When the 11 O atoms (those within 4 Å of the defect) at interstitial H (charge -1; as H on metal; nearest metals Ga at 1.6 Å, Zn at 3.0 Å, In at 3.0 Å, Zn at 3.1 Å and Ga at 3.2 Å) in non-crystalline InGaZnO₄ formed by cooling at 270 kelvin per picosecond is calculated with r2SCAN (remark: not checked against measurements; a learned potential made the glass; usually not the lowest form at this charge; includes a lasting rearrangement of the glass; without the cell's charged background, about 0.2 eV higher per unit of positive charge), the mean initial-state O 1s binding-energy shift (relative to the same atoms without the defect) is 0.00 eV.